Computed values

Task: estimate the r2SCAN with a full core hole result for an O atom (neighbours Ga at 1.90 Å (which has 4 O), In at 2.12 Å (6 O), In at 2.17 Å (6 O), In at 2.26 Å (6 O)) in In-Ga-O in the amorphous phase (In:Ga at. ratio 2:1) (no defects, quench #6, broadening = 1 eV, energy calibrated to expt. ZnO peak) (remark: such values missed their lab check; a learned potential made the glass).
Answer: onset of the O K-edge absorption (where the cross-section reaches 0.25 Mb) 532.81 eV, centroid of the O K-edge absorption (over 528 to 548 eV) 538.57 eV, peak energy of the O K-edge absorption (1st of 3 peaks) 534.3 eV, peak energy of the O K-edge absorption (2nd of 3 peaks) 538.2 eV and peak energy of the O K-edge absorption (3rd of 3 peaks) 543.9 eV

Task: estimate the LAK with a full core hole on r2SCAN geometries result for an O atom (neighbours Ga at 1.81 Å (which has 4 O), In at 2.10 Å (5 O), In at 2.18 Å (5 O), In at 2.61 Å (6 O)) in non-crystalline In–Ga–Zn oxide with [In]:[Ga]:[Zn] = 3:2:1 (no defects, quench #1, broadening = 1 eV, energy calibrated to expt. ZnO peak) (remark: such values missed their lab check; a learned potential made the glass).
Answer: onset of the O K-edge absorption (where the cross-section reaches 0.25 Mb) 531.89 eV, centroid of the O K-edge absorption (over 528 to 548 eV) 538.72 eV, peak energy of the O K-edge absorption (1st of 4 peaks) 533.7 eV, peak energy of the O K-edge absorption (2nd of 4 peaks) 536.8 eV, peak energy of the O K-edge absorption (3rd of 4 peaks) 540.5 eV and peak energy of the O K-edge absorption (4th of 4 peaks) 543.2 eV

Task: estimate the LAK with a full core hole on r2SCAN geometries result for an O atom (neighbours Ga at 1.93 Å (which has 4 O), Ga at 1.96 Å (4 O), Ga at 2.00 Å (5 O); 1.98 Å from the defect) at an O vacancy (charge +2; the missing O was bonded to 3 Ga; nearest metals Ga at 1.8 Å, Ga at 2.0 Å, Ga at 2.3 Å, Ga at 2.5 Å and Ga at 3.2 Å) in amorphous In-Ga oxide (In:Ga = 1:5) (1 eV broadening, energy scale calibrated to ZnO's measured peak) (remark: such values missed their lab check; a learned potential made the glass; includes a lasting rearrangement of the glass).
Answer: onset of the O K-edge absorption (where the cross-section reaches 0.25 Mb) 532.53 eV, centroid of the O K-edge absorption (over 528 to 548 eV) 538.37 eV, peak energy of the O K-edge absorption (1st of 2 peaks) 534.0 eV and peak energy of the O K-edge absorption (2nd of 2 peaks) 538.1 eV

Q: What does LAK with a full core hole on r2SCAN geometries give for an O atom (neighbours Ga at 1.84 Å (which has 4 O), Ga at 1.88 Å (4 O), Zn at 1.95 Å (4 O)) in Ga-Zn-O in the amorphous phase (Ga:Zn at. ratio 1:2) (no defects, quench #4, broadening = 1 eV, energy calibrated to expt. ZnO peak) (remark: such values missed their lab check; a learned potential made the glass)?
A: The onset of the O K-edge absorption (where the cross-section reaches 0.25 Mb) is 532.68 eV, the centroid of the O K-edge absorption (over 528 to 548 eV) is 538.42 eV, the peak energy of the O K-edge absorption (1st of 2 peaks) is 534.9 eV and the peak energy of the O K-edge absorption (2nd of 2 peaks) is 543.7 eV.